According to r2SCAN+U, CuO8P2Ra2 in C2/m has a Cu-site μ_spin magnitude (incl. SOC) of 0.72 μB.

At the r²SCAN level, Mn6Rh5Pt in Immm shows an E_form of -0.5 eV/atom.

At the r²SCAN level, CuMg5Pd6 in Immm shows a Re ε_r at 633 nm wavelength of -10 and an imaginary permittivity ε″ at 633 nm of 12.

At the r²SCAN level, Pd3Zn5 in Cmmm shows a number of electrons in occupied 4d states per Pd atom of 9.6, an occupied Pd 4d band centre relative to E_F of -3.49 eV, a number of electrons in occupied 3d states per Zn atom of 10 and an occupied Zn 3d band centre relative to E_F of -7.73 eV.